an adatom of H on free-standing monolayer SnS (puckered) by HSE06 hybrid DFT (remark: not checked against measurements) → binding energy of the free neutral atom to the sheet (positive if bound) 0.86 eV
reaction Co(CH3CH(CH3)NCHCHNC(CH3)CH3)(iPr-dad)* → Co(iPr-dad)* + CH3CH(CH3)NCHCHNC(CH3)CH3* on Al/Co-terminated CoAl(110), iPr-dad: 1,4-diisopropyl-1,4-diazabutadiene by harmonic transition-state theory on RPBE//rev-vdW-DF2 (remark: the program warned about an electronic state; the barrier may be far too high, as the path may not begin at the reactant's lowest pose) → log10 of the forward rate constant in s⁻¹ (200 °C) 1.6, log10 of the forward rate constant in s⁻¹ (300 °C) 3.6, log10 of the forward rate constant in s⁻¹ (400 °C) 5.0
wurtzite GaN with Ca on 16.7% of the cation sites and Ti on 16.7% of the cation sites, (0001) film at 0% biaxial strain, one quasi-random Ga32Ca8Ti8N48 cell by r2SCAN+rVV10 → volume per cation site 24.72 Å³, c/a ratio 1.589, mean internal parameter u 0.3836, mean in-plane stress (positive if tensile) 0.0 GPa
gas-phase dissociation AlH2(iPr) → AlH(iPr) + H by ωB97M-V//ωB97X-D3(BJ) (remark: not checked against measurements) → bond dissociation energy at 0 K 3.62 eV
amorphous InGaZnO4 of low density (5.53 g/cm³), O atom (bonded to 1 In, 1 Ga and 1 Zn; 3.74 Å from the defect) at interstitial H (charge +1; as a hydroxyl; nearest metals Zn at 2.4 Å, Ga at 2.5 Å, Ga at 2.5 Å, In at 2.6 Å and In at 3.0 Å) by r2SCAN meta-GGA (remark: such values missed their lab check; a learned potential made the glass) → quadrupole coupling C_Q of ¹⁷O 5.79 MHz, field-gradient asymmetry η 0.22
hydrogenated amorphous silicon nitride (a-SiN:H, 20 at.% H, Si$_{44}$N$_{62}$H$_{26}$ supercell), reaction Si-H + CH3OH → Si-OCH3 + H2 of one molecule with one Si-H bond, one typical site, r(Si–H) = 1.48 Å, CN of attacked Si = 1 H + 3 N, CN of leaving H = 1 Si by rev-vdW-DF2 on r2SCAN+rVV10 geometries (remark: barely checked against measurements; the glass is a bond-switching model; probably about 0.2 eV too low, to judge by coupled cluster on molecules) → transition-state energy (relative to the free gas and the empty glass) 2.13 eV, activation barrier (from the molecule's lowest state beside the bond) 1.92 eV
reaction [Ru(H$_{2}$O)$_{6}$]²⁺ + C$_{3}$H$_{3}$N$_{2}$⁻ ⇌ [Ru(C$_{3}$H$_{4}$N$_{2}$)(OH)(H$_{2}$O)$_{4}$]⁺ + H$_{2}$O in aqueous solution, ligand, in any protonation state: pyrazole by ωB97M-V/C-PCM//B3LYP-D4 with no outer waters (remark: the same calculation in ωB97M-V/SMD missed its lab check) → log10 of the binding constant at 25 °C 20.4
amorphous In-Ga-Zn-O (In:Ga:Zn = 3:1:1), O atom (bonded to 4 In; 3.75 Å from the defect) at an O vacancy holding one H (charge -1; as H on metal; the missing O was bonded to 3 In; nearest metals In at 1.8 Å, In at 2.0 Å, In at 2.5 Å, Zn at 2.6 Å and In at 3.6 Å) by HSE06 on r2SCAN geometries (remark: such values missed their lab check; a learned potential made the glass; metals trap two of the electrons, and in HSE06 such forms are almost never as stable as charge +1) → quadrupole coupling C_Q of ¹⁷O -1.37 MHz
interstitial H in a stack of orthorhombic Hf0.5Zr0.5O2 between TiN(111) electrodes, 1.8 Å from the electrode's outer plane at interface 1, 6.3×10¹³ per cm² by r2SCAN meta-GGA (remark: one site in one model; not checked against measurements) → formation energy at the electrode's Fermi level (against H2 molecules) -0.87 eV
the third transition state in the aqueous cleavage of the Si-Si bond of Si(SiH3)2(OH)-SiH3 (a cluster model of silicon) by HO2⁻ (keeping its O-O bond), 3 further explicit waters, etchant at 1 mol/L, associative path; at this point: H transfer by B3LYP-D4/C-PCM → Si-Si distance (bond to the leaving group) 3.976 Å, magnitude of the imaginary frequency 932 cm-1
t-Hf$_{0.5}$Zr$_{0.5}$O$_{2}$ (space group P42/nmc) with uncompensated vacancies on 1.56% of the O sublattice, epitaxially strained to the (111) plane of the polar phase at +2% biaxial strain, in its own lowest-energy orientation, single Hf$_{16}$Zr$_{16}$O$_{63}$ SQS by r2SCAN+rVV10 (remark: the tetragonal cell is distorted, and is tetragonal only on average) → mean Born effective charge of Hf 5.28 e, mean Born effective charge of Zr 5.19 e, mean Born effective charge of O -2.66 e
single Bi atom on freestanding pristine monolayer 1H-MoSe$_{2}$, at the saddle point for penetration through the sheet by r2SCAN+rVV10 → distance from the sheet's mid-plane 1.39 Å, Bader charge of Bi 0.61 e, Hirshfeld moment of Bi 0.14 μB, net spin moment 1 μB, shortest Bi-Se distance 2.57 Å, shortest Bi-Mo distance 2.73 Å